Calculated properties

crystal & space group & system & functional & remark & result \\
\hline
layered hexagonal AlN co-doped with 16.7 cat% Mg and 16.7 cat% Zr, held flat & - & in-plane cell vectors of the wurtzite phase's (0001) plane scaled by +1% biaxial strain, one special quasi-random Al32Mg8Zr8N48 cell & HSE06 on r2SCAN+rVV10 geometries & this method missed its lab check & calculated bandgap energy (counting any defect levels) 1.7 eV \\
Al(N(CH3)2)2F* on RuAl(110) with mixed Al/Ru termination & - & - & rev-vdW-DF2 & - & ΔE_ZPE upon adsorption 0.04 eV; q_ads (Bader) 0.05 e; ΔΦ upon adsorption (1 adsorbate per 1.01 nm²) -0.65 eV; largest harmonic frequency of the adsorbed species 3017 cm⁻¹ \\
m-HfO2(010) with TiN(001) top and bottom electrodes and 7.5 additional O atoms per nm² & - & O atom (bonded to 2 Ti at 1.92 to 2.11 Å and 1 Hf at 2.07 Å; 2.9 Å from the defect's centre; 1.8 Å into the monoclinic HfO2(010) from the electrode's outer plane) at N on O's site (1.5 Å into the monoclinic HfO2(010) from the electrode's outer plane) in a stack & r2SCAN & one small model of the interface; includes a wider rearrangement of the stack & topological (Bader) charge of O in the ground state -1.20 e; increase in electron population on the core-hole atom from states within about 1 eV of the Fermi energy 0.00 \\
Si2CN4 & Aea2 & Sr_{C} & r2SCAN & this charge state isn't settled & shortest Sr–C bond length, q = +4 2.63 angstrom; off-centre displacement of the Sr atom at charge +4 3.07 angstrom; shortest Sr–C bond length, q = +3 2.65 angstrom; off-centre displacement of the Sr atom at charge +3 2.57 angstrom; shortest Sr–N bond length, q = +2 2.54 angstrom; off-centre displacement of the Sr atom at charge +2 2.41 angstrom \\
monoclinic Ga2O3 & - & Fe_{Ga}-Zn_{Ga}, q = -1, S = 5/2, 4-fold and 6-fold coordinated Ga sites with mean O–Ga distances of 1.84 and 2.00 Å, approximate C1 symmetry & DD-PBE0 on HSE06 geometries & - & N↑ − N↓ summed over all Fe atoms 4.30 electrons; N↑ − N↓ summed over all Ga atoms 0.03 electrons; N↑ − N↓ summed over all O atoms 0.66 electrons; N↑ − N↓ summed over all Zn atoms 0.01 electrons \\
Si dangling bond with three C back bonds near the interface of SiO2 on 4H-SiC{0001} polar faces & - & 0.8 Å into the 4H-SiC from interface 1, the Si face, (0001), of 4H-SiC against SiO2, total charge 0, reaction: among the atoms of Si-H + H2S, a step that breaks Si-H and S-H and forms Si-H, Si-S and O-H & r2SCAN+rVV10 & one path at one site in one model; not checked against measurements & reaction energy 0.96 eV \\
zincblende Si0.5Ge0.5 & F-43m & B_{Si}-O_{i}, an ordered alloy, charge -1, C1 but nearly Cs symmetry, local vibrational mode: the 2nd highest of 6, mainly a stretch of Ge-B & r2SCAN & the structure may be metastable in r2SCAN & vibrational frequency in the harmonic approximation 596 cm⁻¹; harmonic vibrational frequency (64-site supercell, single k-point) 604 cm⁻¹; ω_harm (defect B: ¹¹B → ¹⁰B) 622 cm⁻¹ \\
amorphous GaZnO_x (Ga/Zn = 1/1) & - & 10 O atoms (those within 4 Å of the defect) at interstitial H (charge -1; as H on metal; nearest metals Zn at 1.6 Å, Ga at 2.1 Å, Ga at 2.4 Å, Zn at 3.0 Å and Zn at 3.1 Å) & r2SCAN & not checked against measurements; a learned potential made the glass; usually not the lowest form at this charge; without the cell's charged background, about 0.2 eV higher per unit of positive charge & average initial-state O 1s BE shift vs. the same atoms in the defect-free cell -0.17 eV \\
single Fe adatom at an A step (with a square microfacet) of Ru(0001) & - & - & transition-state theory on RPBE with PBEsol's prefactor & the same calculation in r2SCAN+rVV10 missed its lab check on barriers & rate constant k(25 °C) per path for descent of the step by hopping 3200 s⁻¹; rate constant k(100 °C) per path for descent of the step by hopping 200000 s⁻¹; rate constant k(250 °C) per path for descent of the step by hopping 2.3e+07 s⁻¹; rate constant k(400 °C) per path for descent of the step by hopping 3.2e+08 s⁻¹ \\
the aqueous cleavage of the In-P bond of In(OH)2(H2O)-PH2 (a cluster model of InP) by water & - & no further explicit waters, etchant at 1 mol/L, hydrolysis & B3LYP-D4/C-PCM & this method missed its lab check; the metal has fewer neighbors than in many solids, so may react far more easily than its film; the metal may hold too few waters; ωB97M-V's barriers on metals are below measured ones & Gibbs free energy at 25 °C of the upper point relative to the lower point (points taken from the ωB97M-V barrier) 97.0 kJ/mol \\
interstitial H near the interface of Al2O3 on In-terminated InP(001) & - & 4.4 Å into the amorphous Al2O3 from interface 1, the upper cation-terminated (001) face of InP against Al2O3, bonded to 1 O at charge +1, bonded to 2 Al at charge -1 & HSE06 & one site in one model & net magnetic moment (spin only) in charge state -1 0.00 Bohr magnetons; shortest bond distance from the H atom, to a neighbouring Al, charge state -1 1.792 angstrom; q_IAO(H), charge state -1 -0.27 e \\
gas-phase protolysis Ir(EtCp)(CO)2 + HCl → IrCl(CO)2 + EtCpH & - & EtCpH: 1-ethylcyclopentadiene & transition-state theory with Eckart tunneling on PBE0-D3(BJ)//ωB97X-D3(BJ) & the same calculation in ωB97M-V missed its lab check on rates; a lower saddle may exist & log10 k at 100 °C (high-pressure limit, k in cm³ molecule⁻¹ s⁻¹) -28.9; log10 k at 200 °C (high-pressure limit, k in cm³ molecule⁻¹ s⁻¹) -25.7; log10 k at 300 °C (high-pressure limit, k in cm³ molecule⁻¹ s⁻¹) -23.5; log10 k at 400 °C (high-pressure limit, k in cm³ molecule⁻¹ s⁻¹) -22.0 \\